{"compound": "intermetallic Ba2PtGa", "space_group": "R3m, rhombohedral", "method": "r2SCAN+rVV10", "lightness in the CIE L*a*b* color space": 78, "colour parameter a*": -5, "b* value": 12, "CIELAB chroma C*": 13}